Calculated properties

According to r²SCAN, CuCo5S8 (F-43m) has a volume magnetization μ$_{0M}$ of 0.11 T and a spin polarization at E$_F$ of 93 %.